First-principles data

DFT-PBEsol run on VTi2Si3C6 in P3m1, uniaxial strain ∥ [11-20]: +2% finished: reflectance at 589 nm = 42.72 %, refractive index at 589 nm = 4.265, extinction coefficient at 589 nm = 1.436, refractive index at 193 nm = 1.957, extinction coefficient at 193 nm = 1.737
DFT-PBEsol run on LiMnSbO in Pmma finished: reflectance at 589 nm = 44.87 %, refractive index at 589 nm = 3.144, extinction coefficient at 589 nm = 2.375, refractive index at 193 nm = 1.493, extinction coefficient at 193 nm = 1.532
r2SCAN+D4 run on Bi2S2Te in I4/mmm finished: reflectance at 589 nm = 54.79 %, refractive index at 589 nm = 5.314, extinction coefficient at 589 nm = 2.675, refractive index at 193 nm = 1.260, extinction coefficient at 193 nm = 1.766
v2-sregTM run on YPd5Se in P4/mmm finished: reflectance at 589 nm = 51.76 %, refractive index at 589 nm = 2.986, extinction coefficient at 589 nm = 2.978, refractive index at 193 nm = 1.513, extinction coefficient at 193 nm = 1.776
DFT-PBEsol run on Cu3Sn in P63/mmc, under biaxial strain of -2.4% in the (11-20) plane finished: reflectance at 589 nm = 63.40 %, refractive index at 589 nm = 2.777, extinction coefficient at 589 nm = 4.010, refractive index at 193 nm = 1.168, extinction coefficient at 193 nm = 2.138
DFT-PBEsol run on Mo2FeB2 (molybdenum iron boride) in P4/mbm, biaxially strained by +2.4% in the (110) plane, cell otherwise fixed finished: reflectance at 589 nm = 58.34 %, refractive index at 589 nm = 3.560, extinction coefficient at 589 nm = 3.659, refractive index at 193 nm = 1.555, extinction coefficient at 193 nm = 2.601
hybrid DFT (HSE06) run on CaFeAs2O6 in R3 finished: reflectance at 589 nm = 15.33 %, refractive index at 589 nm = 2.245, extinction coefficient at 589 nm = 0.277, refractive index at 193 nm = 1.890, extinction coefficient at 193 nm = 1.022
DFT (r2SCAN) run on Cr4Mo3 in C2/m finished: reflectance at 589 nm = 64.44 %, refractive index at 589 nm = 4.251, refractive index at 193 nm = 0.805
DFT (r2SCAN) run on Ti2NbMn3 in P4/mmm, uniaxial ε_[001] = -2.25%, ε_⊥ = 0 finished: reflectance at 589 nm = 56.67 %, refractive index at 589 nm = 5.045, extinction coefficient at 589 nm = 3.167, refractive index at 193 nm = 0.754, extinction coefficient at 193 nm = 2.759
DFT (r2SCAN) run on MgTi3C in Pm-3m, constrained to the MgZr3C lattice finished: reflectance at 589 nm = 56.42 %, refractive index at 589 nm = 3.238, extinction coefficient at 589 nm = 3.430, refractive index at 193 nm = 1.018, extinction coefficient at 193 nm = 1.560
DFT-PBEsol run on MoCuAl2 in P4/mmm, under biaxial strain of +2.4% in the (100) plane finished: reflectance at 589 nm = 44.42 %, refractive index at 589 nm = 3.277, extinction coefficient at 589 nm = 2.300, refractive index at 193 nm = 2.087, extinction coefficient at 193 nm = 2.552
rev-vdW-DF2 run on Ta3SBr7 in Cm finished: reflectance at 589 nm = 24.98 %, refractive index at 589 nm = 2.937, extinction coefficient at 589 nm = 0.399, refractive index at 193 nm = 2.591, extinction coefficient at 193 nm = 1.680
DFT-PBEsol run on Ra2LaOsO6 in Fm-3m, under biaxial strain of +2% in the (001) plane finished: reflectance at 589 nm = 20.34 %, refractive index at 589 nm = 2.642, extinction coefficient at 589 nm = 0.045, refractive index at 193 nm = 2.590, extinction coefficient at 193 nm = 1.595
DFT (r2SCAN) run on MgPtGa in I4mm finished: reflectance at 589 nm = 47.45 %, refractive index at 589 nm = 3.138, extinction coefficient at 589 nm = 2.601, extinction coefficient at 193 nm = 2.181
MS-B86bl run on Nb3WC2N2 in P3m1 finished: reflectance at 589 nm = 46.76 %, refractive index at 589 nm = 4.445, extinction coefficient at 589 nm = 1.936, refractive index at 193 nm = 2.176, extinction coefficient at 193 nm = 2.384
DFT (r2SCAN) run on Ni3AlSn2 in P4/mmm, at a pressure of 2.5 GPa finished: reflectance at 589 nm = 53.23 %, refractive index at 589 nm = 2.511, extinction coefficient at 589 nm = 3.025, refractive index at 193 nm = 1.317, extinction coefficient at 193 nm = 2.685
BEEF-vdW run on Y2Zn17 in R-3m, under biaxial strain of -1.2% in the (0001) plane finished: reflectance at 589 nm = 69.55 %, refractive index at 589 nm = 3.872, extinction coefficient at 589 nm = 5.209, refractive index at 193 nm = 0.349, extinction coefficient at 193 nm = 2.032
revTPSS run on Cr2GaC MAX phase in P63/mmc, -3% biaxial strain in the (0001) plane finished: reflectance at 589 nm = 44.45 %, refractive index at 589 nm = 4.221, extinction coefficient at 589 nm = 1.770, refractive index at 193 nm = 1.786, extinction coefficient at 193 nm = 3.369
DFT (r2SCAN) run on Zr2AuZn3 in R-3m finished: reflectance at 589 nm = 53.46 %, refractive index at 589 nm = 2.570, extinction coefficient at 589 nm = 3.057, refractive index at 193 nm = 1.282, extinction coefficient at 193 nm = 2.826
DFT (r2SCAN) run on Ga4AlN2P3 in R3m, at a pressure of 10 GPa finished: reflectance at 589 nm = 24.65 %, refractive index at 589 nm = 2.969, extinction coefficient at 589 nm = 0.099, refractive index at 193 nm = 2.048, extinction coefficient at 193 nm = 2.979
DFT (r2SCAN) run on In2Ga4PSb5 in P3m1 finished: reflectance at 589 nm = 39.41 %, refractive index at 589 nm = 4.217, extinction coefficient at 589 nm = 0.788, refractive index at 193 nm = 0.891, extinction coefficient at 193 nm = 2.357
DFT (r2SCAN) run on Sc2MnAgC in P4/mmm finished: reflectance at 589 nm = 38.65 %, refractive index at 589 nm = 2.586, extinction coefficient at 589 nm = 2.000, refractive index at 193 nm = 1.546, extinction coefficient at 193 nm = 1.877
DFT (LDA) run on 1T-silicon ditelluride in P-3m1 finished: reflectance at 589 nm = 37.62 %, refractive index at 589 nm = 2.736, extinction coefficient at 589 nm = 1.893, refractive index at 193 nm = 1.395, extinction coefficient at 193 nm = 2.459
DFT-PBEsol run on YNi2O6 in P-31m finished: reflectance at 589 nm = 36.94 %, refractive index at 589 nm = 3.333, extinction coefficient at 589 nm = 1.538, refractive index at 193 nm = 1.677, extinction coefficient at 193 nm = 1.095
HSE06+BSE run on Lu2Hf2O7 (lutetium hafnate) in C2/m finished: reflectance at 589 nm = 9.553 %, refractive index at 589 nm = 1.895
DFT-PBEsol run on ordered In0.5Al1.5NSb in Cmm2 finished: reflectance at 589 nm = 44.18 %, refractive index at 589 nm = 2.859, extinction coefficient at 589 nm = 2.366, refractive index at 193 nm = 1.167, extinction coefficient at 193 nm = 2.167
DFT (LDA) run on MgLi2SiS4 in Aem2 finished: reflectance at 589 nm = 17.41 %, refractive index at 589 nm = 2.422, extinction coefficient at 589 nm = 0.139, refractive index at 193 nm = 2.166, extinction coefficient at 193 nm = 1.446
DFT (r2SCAN) run on Pd5PbAs in P4/mmm, under biaxial strain of -1.6% in the (001) plane finished: reflectance at 589 nm = 64.64 %, refractive index at 589 nm = 2.873, extinction coefficient at 589 nm = 4.184, refractive index at 193 nm = 1.515, extinction coefficient at 193 nm = 1.752
DFT (r2SCAN) run on SrTiO3 (strontium titanate) in Imma (remark: doubtful: two programs disagree under PBEsol) finished: reflectance at 589 nm = 19.02 %, extinction coefficient at 193 nm = 0.795
DFT (r2SCAN) run on Cu2CoO3 in Pmmn finished: reflectance at 589 nm = 30.45 %, refractive index at 589 nm = 2.268, extinction coefficient at 589 nm = 1.537, refractive index at 193 nm = 1.851, extinction coefficient at 193 nm = 0.942
DFT-PBEsol run on In3LaAs2 in P-3m1 finished: reflectance at 589 nm = 64.87 %, refractive index at 589 nm = 2.198, extinction coefficient at 589 nm = 3.847, refractive index at 193 nm = 0.687, extinction coefficient at 193 nm = 2.227
DFT-PBEsol run on YLuCu2Te4 in P2/m finished: reflectance at 589 nm = 43.26 %, refractive index at 589 nm = 3.807, extinction coefficient at 589 nm = 1.931, refractive index at 193 nm = 1.768, extinction coefficient at 193 nm = 2.123